According to r²SCAN+U, NaTi2(P2O7)2 in P1 has a Curie Weiss temperature of -0.37 K.
According to r2SCAN, Ba2Ca3InAl5 in P-6m2 has a mean interband ε2 from 800 to 2500 nm of 39.
At the r²SCAN+rVV10 shifted to the HSE06 gap level, HgCu2I3Br in Cm shows a refractive index at long wavelengths of 2.39, an electronic permittivity of 5.73, a refractive index at 589 nm of 2.69, a birefringence at long wavelengths of 0.124, a birefringence at 589 nm of 0.261 and an onset of direct absorption at 1 per μm of 1.73 eV.
According to r2SCAN, Yb2SnNbO6 (ytterbium tin niobium oxide) in C2/m has a magnetisation of 0.082 T and a spin polarisation at Fermi level of -100 %.
At the r²SCAN+rVV10 level, Np2O2IBr in P4mm shows a volume of 22.7 Å³ per atom.
According to r2SCAN, Ra3In2O6 (radium indium oxide) in I4/mmm has a volume of 18.4 Å³ per atom.
At the HSE06 level, CrZnP2O7 in P-1 shows a sizes of the largest moments within atomic spheres (Cr) of 3.12 μB.
At the r2SCAN level, ScPtGaSi (scandium platinum gallium silicide) in C2/m shows a states at Fermi level with spin-orbit coupling of 0.28 per eV per atom.
According to r2SCAN, langasite-type Ba3Zn3TeO14P2 has an elastic constant (C11) of 117 GPa, an elastic constant (C12) of 56.0 GPa, an elastic constant (C13) of 75.1 GPa, an elastic constant (C33) of 172 GPa, an elastic constant (C44) of 46.2 GPa and an elastic constant (C14) of 4.1 GPa.
At the r2SCAN level, Ni2RuGa3 intermetallic in P4/mmm shows a quadrupole coupling size (Ru) of 30.5 MHz and a highest NQR line (Ru) of 9.14 MHz.
According to r²SCAN+rVV10, Tl2CaInBr5 (thallium calcium indium bromide) in Cmc21 has a field gradient Vzz (Ca) of -0.65 ×10²¹ V/m², a field gradient's asymmetry (Ca) of 0.71, a quadrupole coupling size (Ca) of 0.642 MHz, a highest NQR line (Ca) of 0.130 MHz, a field gradient Vzz (In) of -5.10 ×10²¹ V/m² and a field gradient's asymmetry (In) of 0.44.
According to r2SCAN, Ag2Zr(SeO3)2F2 in Cmce has an energy of formation of -1.67 eV per atom.
At the r²SCAN+U+rVV10 shifted to the HSE06 gap level, Tl2InCrCl6 (thallium indium chromium chloride) in R-3 shows a refractive index at 589 nm (across c) of 2.52 and a refractive index at 589 nm (along c) of 2.43.
According to r2SCAN, U4C2N in R-3m has a mean interband ε2 from 800 to 2500 nm of 27.
According to r2SCAN, K3Ag(SO4)2 in P-3m1 has a calculated least direct gap of 4.32 eV.
At the r2SCAN level, BaIn3 in P63/mmc shows a bulk modulus of 30 GPa.
At the r2SCAN level, SrNi4C (strontium nickel carbide) in P6/mmm shows a net moment of 0.00 μB per atom.
According to r2SCAN, Ti3Pt4Al intermetallic in Pmma has a field gradient Vzz (Al) of -0.56 ×10²¹ V/m², a field gradient's asymmetry (Al) of 0.93, a quadrupole coupling size (Al) of 2.00 MHz and a highest NQR line (Al) of 0.535 MHz.
At the r2SCAN level, BaCaLa2In4 intermetallic in R-3m shows a mean Bader basin volume (Ba) of 28.2 Å³, a mean Bader basin volume (Ca) of 16.0 Å³, a mean Bader basin volume (La) of 27.8 Å³ and a mean Bader basin volume (In) of 39.7 Å³.
According to r2SCAN, YScB2O6 in R-3 has a mean electron mass of 2.00 electron masses.
According to r²SCAN+rVV10, Ba5SiSb2 in Pnma has a hole mass (along a) of 0.91 m_e, a hole mass (along b) of 0.98 m_e and a hole mass (along c) of 2.5 m_e.
According to r2SCAN, Ta4C2SbP in P-6m2 has an interband ε2 (0.5 eV) of 39, an interband ε2 (0.75 eV) of 42, an interband ε2 (1 eV) of 32, an interband ε2 (1.25 eV) of 32, an interband ε2 (1.5 eV) of 32 and an interband ε2 (2 eV) of 24.
At the r2SCAN level, Y3RhPt in P21/c shows a states at the Fermi level per eV per atom of its element (Y 4d) of 0.79, a states at the Fermi level per eV per atom of its element (Rh 4d) of 0.22 and a states at the Fermi level per eV per atom of its element (Pt 5d) of 0.12.
According to r²SCAN+rVV10, Gd2AsBr2 in P-3m1 has a net moment of 0.00 μB per atom.
At the r²SCAN+rVV10 level, FrGdS4 in P4/nbm shows a distance to the next valence band of its spin of 0.66 eV.
According to r²SCAN+rVV10 shifted to the HSE06 gap, Rb2OsO3 (rubidium osmium oxide) in P63/m has a refractive index at long wavelengths of 1.74, an electronic permittivity of 3.04, a refractive index at 589 nm of 1.78, a birefringence at long wavelengths of 0.089, a birefringence at 589 nm of 0.090 and a Abbe number of 26.
According to r2SCAN, MgHfCoRh intermetallic in P4mm has a nearest neighbours (Hf–Co) of 2.67 Å, a nearest neighbours (Mg–Co) of 2.72 Å and a nearest neighbours (Hf–Rh) of 2.73 Å.
At the r²SCAN+U level, bismuth ferrite in Pm shows an electron density of states mass of 0.41 m_e, an effective density of conduction states at 300 K of 6.5e+18 per cm³, a distance to the next conduction band of its spin of 0.42 eV, a hole mass of 1.4 m_e, a hole density of states mass of 1.7 m_e and an effective density of valence states at 300 K of 5.8e+19 per cm³.
At the r2SCAN level, Y2MgRu5B2 (yttrium magnesium ruthenium boride) in P4/mbm shows a resistivity times mean free path along worst axis of 21.6 ×10⁻¹⁶ Ω m².
According to r2SCAN, LaMg8Zn4 intermetallic in I4/mmm has a plasma frequency of 4.51 eV, a rms Fermi velocity of 7.42 ×10⁵ m/s, a resistivity times mean free path of 19.4 ×10⁻¹⁶ Ω m², a lowest plasma frequency of 3.75 eV, a highest plasma frequency of 5.72 eV and a resistivity times mean free path along best axis of 13.1 ×10⁻¹⁶ Ω m².
According to r2SCAN, ZrTh2B6C3 in P6/mmm has an interband ε2 (0.5 eV) of 49, an interband ε2 (0.75 eV) of 42, an interband ε2 (1 eV) of 42, an interband ε2 (1.25 eV) of 30, an interband ε2 (1.5 eV) of 17 and an interband ε2 (2 eV) of 13.
At the r2SCAN level, YPd15Sn4 intermetallic in P4/mmm shows a field gradient Vzz (Y) of 0.46 ×10²¹ V/m² and a field gradient's asymmetry (Y) of 0.00.